{"formula": "Hf3TiS5Se3", "sg": "Cm", "xc": "HSEsol", "conduction-band effective mass [mₑ]": 0.65}
{"formula": "orthorhombic NbMoSn2S8", "sg": "Pmm2", "case": "Sb incorporated on the Sn sublattice (Sb_Sn) (site 2 of 2), 1 out of 4", "xc": "optB88-vdW", "D(E) averaged from about 0.4 eV below to about 0.4 eV above EF [states/eV per atom]": 0.413}